Mo3Si(110) surface reaction HCO* → CH* + O* (Si-terminated slab, 17.7 at./nm² of preadsorbed Si), slab cell with a surface area of 1.35 nm²
functional: r²SCAN+rVV10//rev-vdW-DF2
remark: the same calculation in rev-vdW-DF2 missed its lab check on clean surfaces' barriers; the surface itself rearranges; an adsorbed state may be short-lived; the search may have missed a lower arrangement of the layer
reverse barrier referenced to the products adsorbed separately: 2.53 eV

H transfer from adsorbed H2O to the surface, leaving adsorbed OH, on Rh(211) already bearing 1.7 MeCp ligands per square nanometer, slab cell with a surface area of 1.78 nm²
functional: optB88-vdW//rev-vdW-DF2
remark: the same calculation in rev-vdW-DF2 missed its lab check on clean surfaces' barriers; the layer has a lower arrangement that the search missed; counts from the reactant's rearranged layer
reverse barrier referenced to the products adsorbed separately: 1.33 eV

O2* → 2 O* on CH3-precovered Ru(0001) (5.9 CH3/nm²), slab cell with a surface area of 1.02 nm²
functional: r²SCAN+rVV10//rev-vdW-DF2
remark: the same calculation in rev-vdW-DF2 missed its lab check on clean surfaces' barriers
reverse barrier referenced to the products adsorbed separately: 3.61 eV

the reaction Rh(Cp)* → Rh(cyclo[CCHCHCHCH])* + H* on Al/Rh-terminated RhAl(110) precovered with 2.0 Al(CH3) per nm², 1.01 nm² cell
functional: RPBE//rev-vdW-DF2
remark: an adsorbed state may be short-lived
reverse barrier referenced to the products adsorbed separately: 0.57 eV

HI(ads) → H(ads) + I(ads) on Co/Si-terminated CoSi(100) with a preadsorbed I coverage of 6.0 nm⁻², slab cell with a surface area of 1.17 nm²
functional: RPBE//rev-vdW-DF2
reverse barrier referenced to the products adsorbed separately: 0.70 eV
transition-state level on the energy profile, with the gas-phase reactant as zero: 1.24 eV

the reaction Si2H6* → SiH3SiH2* + H* on Si-terminated CoSi2(111) precovered with 2.7 Me-amd per nm², 1.49 nm² cell, Me-amd: N,N'-dimethylacetamidinate
functional: optB88-vdW//rev-vdW-DF2
remark: the same calculation in rev-vdW-DF2 missed its lab check on clean surfaces' barriers; the layer rearranges into a lower form than its reference; the layer rearranges into a higher form than its reference, and a lower one may exist; the layer has a lower arrangement that the search missed
reverse barrier referenced to the products adsorbed separately: 1.16 eV

CH3CH2I* dissociation into CH3CHI* + H* on the Mo(110) surface at an acac coverage of 2.3 nm⁻², 1.75 nm² cell, acac: acetylacetonate
functional: optB88-vdW//rev-vdW-DF2
remark: the same calculation in rev-vdW-DF2 missed its lab check on clean surfaces' barriers; an adsorbed state may be short-lived; the layer has a lower arrangement that the search missed
reverse barrier referenced to the products adsorbed separately: 0.85 eV

reaction SiN(CH3)2* → N(CH3)2* + Si* on Ru/Si-terminated CsCl-type RuSi(110) precovered with 6.2 C per nm², slab cell with a surface area of 0.97 nm²
functional: rev-vdW-DF2
remark: this method missed its lab check on clean surfaces' barriers; the surface itself rearranges; the saddle has no imaginary mode on a rigid slab; the layer rearranges into a higher form than its reference, and a lower one may exist; may include a further rebuilding of the surface; the barrier may be too low, as DFT didn't follow the whole path; the saddle is mainly another motion than the bond's breaking
reverse barrier referenced to the products adsorbed separately: 1.48 eV